{"compound": "SrHOCl", "space_group": "P63mc", "method": "HSE06", "lattice parameter along the a axis [angstrom]": 4.157, "unit-cell parameter c [angstrom]": 10.03, "density [g cm⁻³]": 3.099, "mean nearest-neighbor separation [angstrom]": 1.814, "minimum distance between any two atoms [angstrom]": 0.963}
{"compound": "SrMgPt₂Zn", "space_group": "I-4m2", "method": "MS-B86bl", "N(E) within ~0.4 eV of EF [states/eV per atom]": 0.346}
{"compound": "Pd₄Ag (10-11)", "space_group": "R-3m", "system": "thickness t = 7.1 Å", "method": "r2SCAN+SOC", "remark": "doubtful: it includes the strain energy of another functional's geometry", "surface energy per unit area [J/m^2]": 1.66}
{"compound": "Cd5ZnO6", "space_group": "C2/m", "method": "r²SCAN", "lattice parameter along the a axis [angstrom]": 5.679, "unit cell dimension b [angstrom]": 9.860, "unit-cell parameter c [angstrom]": 5.672, "β (conventional cell) [°]": 109.4}
{"compound": "Cs₂SrSn₂S₄ (110)", "space_group": "C2/m", "system": "thickness t = 7.9 Å", "method": "HSE06", "theoretical Eg [eV]": 2.14}
{"compound": "HfTaS₃Se", "space_group": "Pm", "system": "isolated sheet, 2L", "method": "HSE06+D3(BJ)", "N(E) within ~0.2 eV of EF [states/eV per atom]": 0.311}
{"compound": "half-Heusler ErAuSn", "method": "r2SCAN+SOC", "N(E) within ~0.2 eV of EF [states/eV per atom]": 1.658, "maximum spin magnetic moment on a single atom [μ_B]": 2.726, "magnitude of the largest atomic orbital magnetic moment [μ_B]": 1.072}
{"compound": "MoSi2-type Ti₂Pd", "method": "PBEsol+DMFT", "largest persistent d-electron local moment in the paramagnet [μ_B]": 0.110, "largest instantaneous d-shell moment m_inst [μ_B]": 1.664}
{"compound": "WIr₂Al₈ (001)", "space_group": "Immm", "system": "thickness t = 5.5 Å", "method": "MACE-MPA-0 (machine-learned potential)", "surface energy per unit area [J/m^2]": 1.74}
{"compound": "Cd4SnSe5", "space_group": "I4/mmm", "system": "(100) surface, 8.0 Å film", "method": "HSE06", "IP [eV]": 5.59}
{"compound": "Pb3Sn2STe4", "space_group": "R3m", "method": "r²SCAN", "remark": "doubtful", "hole effective mass (harmonic mean over directions) [m_e]": 0.238}
{"compound": "InSb₃S₆", "space_group": "P2₁/m", "system": "isolated sheet, 1L", "method": "HSE06+D3(BJ)", "theoretical Eg [eV]": 1.76}
{"compound": "TiVC", "space_group": "I-4m2", "system": "neutral point defect Va_C (next to 4 Ti and 2 V), cell size N_atoms = 30", "method": "r²SCAN", "average nearest-neighbor outward relaxation at the defect site [angstrom]": 0.018, "maximum host-atom displacement Δr_max [angstrom]": 0.148}
{"compound": "Hf₂VS₄Te₂", "space_group": "C2/m", "system": "isolated sheet, 1L", "method": "HISS", "net magnetization [μB per atom]": 0.21}
{"compound": "Au₈Ag", "space_group": "I4/mmm", "method": "PET-OMat-S (machine-learned potential)", "remark": "without LO-TO splitting", "highest-frequency Γ mode without LO–TO splitting [cm-1]": 130}
{"compound": "CrIr3", "space_group": "Pm-3m", "system": "Pd substituting for Cr, 1 in 8", "method": "MS-B86bl", "N(E) within ~0.4 eV of EF [states/eV per atom]": 0.783, "degree of spin polarisation around EF [%]": 18.09, "total magnetization of the cell [μ_B]": 8.421, "maximum spin magnetic moment on a single atom [μ_B]": 2.087}
{"compound": "Mg₃Cd₄S₄Se₃", "space_group": "P1", "system": "point defect Bi_S (next to 1 Cd and 3 Mg), 1 out of 8", "method": "PBEsol", "ΔE_sub [eV]": 3.82}
{"compound": "Pd8Cu2In", "space_group": "C2/m", "method": "SevenNet-0 (machine-learned potential)", "K0 [GPa]": 147}
{"compound": "ordered CaMg₁.₅Zn₀.₅", "space_group": "P6₃/mmc", "system": "neutral point defect Nᵢ, supercell size: 36 atoms, reference: pure elements", "method": "r²SCAN", "energy of formation [eV]": -1.12}
{"compound": "Zr₄CN₃ (110)", "space_group": "P4/mmm", "system": "thickness t = 11.5 Å", "method": "HSE06", "work function Φ [eV]": 2.30}
{"compound": "Mg₂SiO₄", "space_group": "P-3m1", "system": "point defect Pd_Si, 1 out of 6", "method": "M08-SO", "remark": "doubtful", "theoretical largest Eg near the Fermi energy [eV]": 6.382, "experiment": "undoped Mg2SiO4 (forsterite, Pnma): band gap = 8.8 eV"}
{"compound": "Ba₂MgMoO₆", "space_group": "Fm-3m", "system": "point defect Cl_O, 1 out of 24", "method": "r²SCAN", "ΔE_sub [eV]": 3.28}
{"compound": "RhZn₂Ga", "space_group": "P6₃/mmc", "method": "PBEsol", "remark": "without LO-TO splitting", "highest-frequency Γ mode without LO–TO splitting [cm-1]": 265}
{"compound": "LaPt₂B₂C (100)", "space_group": "I4/mmm", "system": "thickness t = 9.6 Å", "method": "r²SCAN", "work function Φ [eV]": 4.16}
{"compound": "KAuCl₂ (11-20)", "space_group": "P6₃/mmc", "system": "thickness t = 7.4 Å", "method": "HSE06", "theoretical direct gap Eg,dir [eV]": 4.819}
{"compound": "Cs₂CoF₆", "space_group": "Fm-3m", "method": "PBEsol", "N(E) within ~0.4 eV of EF [states/eV per atom]": 0.481, "degree of spin polarisation around EF [%]": -93.24, "maximum spin magnetic moment on a single atom [μ_B]": 0.790}
{"compound": "Ti₃In₃Al₂", "system": "(10-10) thin film, ~13 Å thick, indexed on the ordered crystal's axes, outermost Al replaced by Ga", "method": "HSE06", "N(E) within ~0.2 eV of EF [states/eV per atom]": 0.387}
{"compound": "ordered FeSbSe₀.₅S₀.₅", "space_group": "P-1", "method": "HSE06", "V/N [Å³ per atom]": 16.8}
{"compound": "MgRh₂In", "space_group": "Fm-3m", "method": "OFR2", "N(E) within ~0.4 eV of EF [states/eV per atom]": 0.354}
{"compound": "Tl2WCl4Br2", "space_group": "C2/m", "system": "(110) surface, 11.4 Å film", "method": "r²SCAN", "N(E) within ~0.2 eV of EF [states/eV per atom]": 1.219}
{"compound": "BaBF₅", "space_group": "Pmn2₁", "method": "PET-MAD-S 1.6 (machine-learned potential)", "Voigt–Reuss–Hill shear modulus [GPa]": 21.99, "E_VRH [GPa]": 57.35, "polycrystalline Poisson's ratio ν (Hill average)": 0.304, "vL (polycrystal) [km/s]": 4.282, "isotropic aggregate VS [km/s]": 2.273, "Debye temperature ΘD from the average sound velocity [K]": 317.2}
{"compound": "RbNaTlBi", "space_group": "R3m", "method": "HSE06", "theoretical Eg [eV]": 0.71}